DFT results

Ba$_2$LiAuAs$_2$ (space group P$\bar{6}$m2), (10$\bar{1}$0) biaxial strain, ε = -1% by PET-OMat-S (machine-learned potential) => lowest q = 0 optical phonon frequency ν$_{opt}$ (minus sign if imaginary) 62.30 1/cm
MgZn3Te4 (space group Pm) by r²SCAN+D3(BJ)-ATM => lowest q = 0 optical phonon frequency ν$_{opt}$ (minus sign if imaginary) 40.10 1/cm, mean high-frequency relative permittivity 6.921, orientationally averaged refractive index in the long-wavelength limit 2.631
Hg$_2$Zn$_4$S$_3$Se$_3$ (space group P3m1), -1% uniaxial deformation along [0001] by GGA-PBEsol => lowest q = 0 optical phonon frequency ν$_{opt}$ (minus sign if imaginary) 20.92 1/cm
Hf$_2$N$_2$Te (space group P6$_3$/mmc) by PET-OMAD-S (machine-learned potential) => lowest q = 0 optical phonon frequency ν$_{opt}$ (minus sign if imaginary) 47.96 1/cm
zinc hexafluorotitanate (ZnTiF$_6$) (space group R$\bar{3}$) by r²SCAN => lowest q = 0 optical phonon frequency ν$_{opt}$ (minus sign if imaginary) 102.3 1/cm, mean high-frequency relative permittivity 2.543, orientationally averaged refractive index in the long-wavelength limit 1.595, linear birefringence (e-ray index minus o-ray index) 0.015
BaMgAsCl (space group P4/nmm) by HSE => lowest q = 0 optical phonon frequency ν$_{opt}$ (minus sign if imaginary) 48.64 1/cm
WAl$_5$ (space group R32), +1.2% uniaxial deformation along [1$\bar{1}$00] by HSE => lowest q = 0 optical phonon frequency ν$_{opt}$ (minus sign if imaginary) 154.2 1/cm
Ag$_2$SCl$_6$ (space group C2/m) by HSE => lowest q = 0 optical phonon frequency ν$_{opt}$ (minus sign if imaginary) -36.60 1/cm
SnSi$_7$ (space group Cm), (001) biaxial strain, ε = +1.6% by PET-OMat-S (machine-learned potential) => lowest q = 0 optical phonon frequency ν$_{opt}$ (minus sign if imaginary) 75.25 1/cm
Ti$_3$PtCo$_2$ (space group P4/mmm) by GGA-PBEsol => lowest q = 0 optical phonon frequency ν$_{opt}$ (minus sign if imaginary) 68.30 1/cm
Co$_3$Ga$_2$Ge (space group Cmmm) by r²SCAN => lowest q = 0 optical phonon frequency ν$_{opt}$ (minus sign if imaginary) 107.6 1/cm
LaPt$_2$Al$_2$B (space group P4/mmm) by GGA-PBEsol => lowest q = 0 optical phonon frequency ν$_{opt}$ (minus sign if imaginary) -105.1 1/cm
ScO2 (space group P-1), +3% uniaxial strain along [001] by GGA-PBEsol => lowest q = 0 optical phonon frequency ν$_{opt}$ (minus sign if imaginary) 62.99 1/cm
Sr$_2$BiH$_2$ (space group I4/mmm), constrained to the Sr$_2$BiF$_2$ lattice by r²SCAN => lowest q = 0 optical phonon frequency ν$_{opt}$ (minus sign if imaginary) 74.48 1/cm
TaWTi2C4 (space group Pmm2) by PET-OMat-S (machine-learned potential) => lowest q = 0 optical phonon frequency ν$_{opt}$ (minus sign if imaginary) 121.7 1/cm
Hf$_2$Pb$_2$CGe$_3$ (space group Pmm2) by HSE => lowest q = 0 optical phonon frequency ν$_{opt}$ (minus sign if imaginary) -88.54 1/cm
VIrCo (space group P63/mmc), -1.5% biaxial strain in the (0001) plane by r²SCAN => lowest q = 0 optical phonon frequency ν$_{opt}$ (minus sign if imaginary) 133.8 1/cm
KNa$_2$AuS$_2$ (space group Pnnm) by HSE => lowest q = 0 optical phonon frequency ν$_{opt}$ (minus sign if imaginary) 15.99 1/cm
CrB-type YGe, (001) biaxial strain, ε = -1.6% by HSEsol => lowest q = 0 optical phonon frequency ν$_{opt}$ (minus sign if imaginary) 120.6 1/cm
Ta$_2$Ru$_3$Al (space group Cmmm) by SevenNet-l3i5 (machine-learned potential) (remark: doubtful: it relaxed to a cell whose proportions differ from the given one's by over 8%) => lowest q = 0 optical phonon frequency ν$_{opt}$ (minus sign if imaginary) 46.16 1/cm
Na$_6$Ga$_2$As$_3$P (space group Cm), constrained to the Na$_6$Al$_2$As$_3$P lattice by r²SCAN => lowest q = 0 optical phonon frequency ν$_{opt}$ (minus sign if imaginary) 61.11 1/cm, mean high-frequency relative permittivity 7.261, orientationally averaged refractive index in the long-wavelength limit 2.695
Ga$_4$SnSb$_2$Te (space group I$\bar{4}$2m), pressure: 2 GPa by r²SCAN => lowest q = 0 optical phonon frequency ν$_{opt}$ (minus sign if imaginary) 51.16 1/cm
BaLu$_2$O$_4$ (space group Cmcm) by r²SCAN => lowest q = 0 optical phonon frequency ν$_{opt}$ (minus sign if imaginary) 47.04 1/cm
LaSb$_2$O$_4$Br (space group P4/mmm) by vdW-DF-cx => lowest q = 0 optical phonon frequency ν$_{opt}$ (minus sign if imaginary) 66.26 1/cm